Calculations on Cd6 Gd1 Hg4 Li1 Se6 Te6 in P1 with r2SCAN+rVV10 yield a K<sub>0</sub> of 42 GPa.
Calculations on the N2 Sc1 Ta1 (20-21) surface in P6<sub>3</sub>/mmc with r2SCAN yield a surface energy γ of 2.51 J m⁻².
Calculations on Au1 Fe5 Mn2 N7 in R3m with r2SCAN yield a shear modulus of 52 GPa and a Young's modulus E of 141 GPa.
With r2SCAN, we obtain for MgZnAlO2(BO3) in Pbam a computed minimum vertical gap between the valence and conduction bands of 4.85 eV.